{"compound": "Au2Pd", "system": "slab model of the (001) surface, thickness t ≈ 12 Å", "method": "revPBE", "electron work function [eV]": 5.0}
{"compound": "reidite (O4SiZr)", "space_group": "I41/a", "system": "(101) slab, thickness t = 12.9 Å", "method": "r2SCAN+rVV10", "surface formation energy [J/m²]": 2.0}
{"compound": "RbBSe3", "space_group": "P21/c", "system": "(010) surface, 18.4 Å film", "method": "DFT-PBE", "computed bandgap [eV]": 1.7}
{"compound": "YAlO3", "space_group": "R-3c", "system": "(11-20) surface, 10.5 Å film", "method": "SevenNet-l3i5 (machine-learned potential)", "surface formation energy [J/m²]": 1.2}
{"compound": "CuRu3", "space_group": "Pm-3m", "system": "(111) slab, thickness t = 6.5 Å", "method": "DFT-PBEsol", "surface formation energy [J/m²]": 2.1}
{"compound": "Co2NiSi6", "space_group": "Immm", "method": "DFT-PBE", "remark": "doubtful: it includes the strain energy of another functional's geometry", "heat of formation [eV atom⁻¹]": -0.4}
{"compound": "CdHg2S4Zn", "space_group": "P-42m", "method": "optB88-vdW", "highest Γ-point phonon frequency of the simulation cell [cm-1]": 284.1}
{"compound": "AgCuO", "space_group": "P4322", "method": "optB88-vdW", "volume per atom [Å³/atom]": 16}